With r²SCAN+rVV10, we obtain for BaAg2P4 (space group Fddd, No. 70) a density of 5.25 g/cm³, an energy above competing phases of 36 meV/atom, a cohesive energy of 3.71 eV/atom and a states at Fermi level of 0.08 per eV per atom.
With HSE06 with spin-orbit coupling where it matters, we obtain for α-PbF2 (space group Pnma, No. 62) (carriers: both) a mean electron mass of 1.02 electron masses.
Calculations on MgAl2SiN4(120) surface (space group Pmn2_1, No. 31) with r2SCAN meta-GGA yield a surface energy of 2.24 J/m².
With r2SCAN meta-GGA, we obtain for ReAl2 (space group P6222) a shear modulus of 96 GPa and a Young's modulus of 247 GPa.
Calculations on Ag2HgSiTeS3 (space group Cm, No. 8) with r²SCAN+rVV10 yield a density of 5.84 g/cm³, an energy above competing phases of 68 meV/atom and a cohesive energy of 3.27 eV/atom.
With r²SCAN+U, we obtain for NaAlCr4O8 (space group F-43m, No. 216) a net moment of 0.00 μB per atom.
Calculations on KSr2P (space group R-3m) with r2SCAN meta-GGA yield a bulk modulus of 12 GPa.
With HSE06 hybrid DFT, we obtain for ZnZrO3 (space group R-3c, No. 167) a calculated band gap of 5.38 eV.
With r²SCAN+rVV10, we obtain for (B3P4H16)(BF4) (space group Cm) (gap: HSE06, wavelength: 589, thickness: 500) a calculated Kane energy of the transition across the least direct gap of 2.96 eV.
Calculations on FeCoNi2 (space group Pmmn, No. 59) with r2SCAN meta-GGA yield an energy of formation of -0.08 eV per atom.
With isotropic Eliashberg theory in r²SCAN, we obtain for YbHg2 (space group P6/mmm, No. 191) a superconducting temperature by isotropic Eliashberg theory in r2SCAN of 0.0 K.
Calculations on Be2SiS4 (space group I-4, No. 82) with r²SCAN+rVV10 yield a shear modulus of 53 GPa and a Young's modulus of 128 GPa.
With rev-vdW-DF2, we obtain for BaMgCdSb2 (space group Pnma, No. 62) a density of 5.46 g/cm³ and an energy above competing phases of 36 meV/atom.
With r²SCAN+rVV10, we obtain for LuSe2S (space group Cmcm, No. 63) a shear modulus of 34 GPa and a Young's modulus of 86 GPa.
Calculations on CaCu2O4 (space group I4_1/a, No. 88) (temperature: 300, grain: 50) with Boltzmann equation in r²SCAN+U yield a mean lattice thermal conductivity at 300 K by the Boltzmann equation in r2SCAN+U of 16.61 W/(m K), a lattice thermal conductivity in its worst direction at 300 K by the Boltzmann equation in r2SCAN+U of 14.96 W/(m K), a ratio of the best direction's lattice thermal conductivity to the worst's at 300 K by the Boltzmann equation in r2SCAN+U of 1.33, a mean width of the phonons, as a share of their frequency, at 300 K by the Boltzmann equation in r2SCAN+U of 0.96 %, a share of the lattice thermal conductivity that is tunnelling between modes at 300 K by the Boltzmann equation in r2SCAN+U of 1.92 % and a mean lattice thermal conductivity in r2SCAN+U at 300 K in grains of 50 nm of 7.8 W/(m K).
Calculations on SrB3C3 (space group Pm-3n, No. 223) with the RPA on formation and cohesion (on r²SCAN's orbitals) yield a formation energy by the RPA of -0.02 eV per atom and a cohesive energy by the RPA of 5.68 eV per atom.
Calculations on Al4Si3O12 (space group I-42d, No. 122) with HSE06 hybrid DFT yield a calculated band gap of 7.51 eV.
With r²SCAN+rVV10, we obtain for AgBi8Cu7O8S8 (space group P-4m2, No. 115) a bulk modulus of 99 GPa.
With HSE06 hybrid DFT, we obtain for Cs2SnTe3 (space group P-1) a volume of 50.5 Å³ per atom.
With r2SCAN meta-GGA, we obtain for Mo4ReSi3(301) surface (space group I4/mcm, No. 140) a work function of 4.56 eV.
Calculations on D022 TaNi3 with Meep, on r²SCAN yield a wire-grid extinction ratio at 193 nm of 14.7 dB and a wire-grid transmittance at 193 nm of 31 %.
Calculations on CoNiBe2 (space group P4/mmm) with r²SCAN+rVV10 yield a bulk modulus of 212 GPa.
Calculations on FeNi2 (space group I4/mmm, No. 139) with phonons alone in PBEsol, with the spins held in order, at 300 K yield a phonon-limited resistivity at 300 K of 2.59 μΩ cm and a phonon-limited mean free path of electrons at 300 K of 52.0 nm.
With r2SCAN meta-GGA, we obtain for Ni3BeSi4 (space group R-3m) a net moment of 0.00 μB per atom.
Calculations on KGa5SnAsP5(11-21) surface (space group P3m1, No. 156) with r2SCAN meta-GGA (remark: may be polar) yield a surface energy of 0.81 J/m².
Calculations on ordered MgSe0.75S0.25 (space group P-43m, No. 215) with r2SCAN meta-GGA yield a density of 3.00 g/cm³, an energy above competing phases of 17 meV/atom and a cohesive energy of 3.68 eV/atom.
With r2SCAN meta-GGA, we obtain for SrTi3N4 (space group R-3m, No. 166) a bulk modulus of 226 GPa.
Calculations on Cs3CuSiTe3Se (space group Cm, No. 8) with an optimally tuned hybrid (PBE-based) yield a tuned share of exact exchange at short range of 37.2 % and a spread of the Wannier function that it's tuned on of 3.33 Å².
Calculations on CaY4PtAu9 (space group I4mm, No. 107) with r2SCAN meta-GGA yield a volume of 20.8 Å³ per atom.
With r2SCAN meta-GGA, we obtain for TiTaPt4Zn2(112) surface (space group P4/mmm, No. 123) a surface energy of 1.57 J/m².
With r2SCAN meta-GGA, we obtain for MgAl4Ti5N10 (space group P3m1, No. 156) a shear modulus of 113 GPa and a Young's modulus of 293 GPa.
Calculations on L21 Rh2MnAl with r2SCAN meta-GGA yield an energy of formation of -0.85 eV per atom.